DFT results

Task: estimate the DFT (r2SCAN) result for an unsupported (111) film with a thickness of 0.61 nm, made of CoSi2 in Fm-3m (6-atomic-layer slab, Si-terminated on both sides, unrelaxed spacing of 0.77 Å to the subsurface Co layer).
Answer: relaxed interlayer spacing (layers 1 and 2 from the top) 0.674 Å, relaxed interlayer spacing (layers 2 and 3 from the top) 0.793 Å and relaxed interlayer spacing (layers 3 and 4 from the top) 1.497 Å

Q: What does ωB97M-V//ωB97X-D3(BJ) give for gaseous Nb(NH2)⁺ (cation of: amidoniobium)?
A: The ground-state spin multiplicity is 4.

Q: What does r2SCAN+rVV10 give for the band of the skeletal bend at CH bonded to two C and Ru (mixed with the bend of CH bonded to two C and Ru; skeletal bend at Ru bonded to five C and two O; the higher in wavenumber of 2 such; one mode per cell) at the reacting site after the step O-H* + RuCp2 → O-Ru(C5H5)* + CpH on α-cristobalite SiO2(101) with a single-silanol density of 4.9 nm⁻² (simulation cell of 1.6 nm²) (remark: the product may have lower forms)?
A: The share of the named motion in the band is 50 %.

Q: What does transition-state theory on HSE06-D3(BJ)//r2SCAN+rVV10 give for the reaction [CHO2]* + MoO2Cl2 → Cl* + [CHO2]MoO2Cl at a full inhibitor layer of HCOOH (bound by HCOOH + NH2* → CHO2* + NH3; 4.3 per nm²) on NH2/NH-terminated amorphous Si3N4 (4.3 NH2/nm², 4.3 NH/nm²) (1.16 nm² surface unit cell, gas-phase pressure of 10 Pa) (remark: not checked against measurements; from a constrained structure, not a true saddle; its edge-sharing tetrahedra may be unusually reactive; one patch of a glass that a learned potential made; the slab has a lower form; with estimated vibrations)?
A: The Arrhenius activation energy of the reaction from the adsorbed state (400 °C) is 0.64 eV, the log10 of the rate constant of the reaction from the adsorbed state in s⁻¹ (400 °C) is 8.5 and the log10 of the reaction probability per collision (400 °C) is -2.7.

Task: estimate the PBE0-D3(BJ)//ωB97X-D3(BJ) result for the gas-phase dissociative electron attachment e⁻ + Ni(CO)3(NCMe) → Ni(CO)2(NCMe)⁻ + CO (NCMe: acetonitrile) (remark: not checked against measurements).
Answer: thermochemical threshold energy at 0 K 0.71 eV

Task: estimate the HSE06//r2SCAN+rVV10 result for the reaction O(surface) + 2 HF(g) → 2 F(surface) + H2O(g) on initially unmodified, bare monoclinic HfO2(-111) in which 1.5 O per square nanometre have each given way to 2 F (cell area 1.31 nm²) (remark: not checked against measurements).
Answer: mean reaction energy (from zero up to this coverage) -2.27 eV and mean reaction energy (from 0.8 per nm² up to this coverage) -2.22 eV

Q: What does DFT (r2SCAN) give for missing O atom near the interface of amorphous HfO2 with amorphous InGaZnO4 (4.4 Å from interface 2 in a-HfO2, coordinated by 3 Hf, E_F at the a-InGaZnO4 VBM, chemical potential referenced to O2 molecules) (remark: one site in one model; not converged with the cell's size; a lower structure may be missing; not checked against measurements)?
A: The formation energy (charge +2) is -0.07 eV.

Q: What does DFT (r2SCAN) give for a Ga atom (bonded to 5 O; 2.73 Å from the defect) at an O vacancy (charge 0; the missing O was bonded to 1 In and 2 Ga; nearest metals Ga at 1.5 Å, Ga at 1.5 Å, In at 2.3 Å, Ga at 2.7 Å and Ga at 3.5 Å) in amorphous oxide with a metal composition of In:Ga:Zn = 2:3:1 (remark: not checked against measurements; a learned potential made the glass; with the core hole its sign may differ)?
A: The initial-state Ga 1s binding-energy shift (relative to its element's mean in the defect-free film) is -0.10 eV and the initial-state Ga 1s binding-energy shift (relative to the same atom without the defect) is -0.12 eV.